r²SCAN predicts that an O atom (bonded to 2 In and 2 Zn; 3.26 Å from the defect) at interstitial H (charge +1; as a hydroxyl; nearest metals Ga at 2.3 Å, Zn at 2.5 Å, Zn at 2.5 Å, In at 2.6 Å and Zn at 2.7 Å) in amorphous InGaZnO₄ (remark: not checked against measurements; a learned potential made the glass; without the cell's charged background, about 0.2 eV higher per unit of positive charge; with the core hole its sign may differ) has an initial-state chemical shift of the O 1s binding energy from its mean in the defect-free film of -0.32 eV and a change in the atom's initial-state O 1s binding energy on introducing the defect of -0.04 eV.
RPBE gives Mg on Mo's site next to a vacancy of Mo in Mo in Im-3m (in the lowest form on its migration path) (remark: a rival form or path lies close; the same calculation in PBEsol missed its lab check) a lowest principal value of the force dipole tensor (positive when it dilates the crystal) of -8.6 eV, an intermediate principal elastic dipole component (sign convention: positive = expansive) of -4.7 eV and a largest principal value of the elastic dipole tensor (positive for lattice expansion) of -4.7 eV.